When a Ga atom (neighbours O at 1.80, 1.82 and 1.85 Å; nearest metal In at 2.99 Å; 2.03 Å from the defect) at an O vacancy (charge +1; the missing O was bonded to 3 In and 1 Ga; nearest metals In at 1.7 Å, Ga at 2.0 Å, In at 2.5 Å, In at 2.5 Å and Zn at 3.3 Å) in reduced-density amorphous InGaZnO4 (ρ = 5.53 g cm⁻³) is calculated with HSE06 on r2SCAN geometries (remark: a learned potential made the glass; this form is never the stable one in HSE06), the site-projected s spin magnetisation (PAW sphere) is 0.035 electrons, the p-orbital spin population in the atom's PAW sphere is 0.062 electrons and the l = 2 spin population in the atom's PAW augmentation sphere is 0.016 electrons.

When a Ga atom (neighbours O at 1.82, 1.88, 1.90 and 1.93 Å; H at 2.04 Å; nearest metal Ga at 2.87 Å; 2.04 Å from the defect) at interstitial H (charge 0; as H on metal; nearest metals Ga at 2.0 Å, Ga at 2.7 Å, Ga at 2.8 Å, Ga at 3.0 Å and Ga at 3.1 Å) in amorphous InGaO_x (In/Ga = 1/2) is calculated with HSE06 on r2SCAN geometries (remark: a learned potential made the glass; this form is never the stable one in HSE06), the site-projected s spin magnetisation (PAW sphere) is -0.006 electrons, the p-orbital spin population in the atom's PAW sphere is 0.007 electrons and the l = 2 spin population in the atom's PAW augmentation sphere is 0.019 electrons.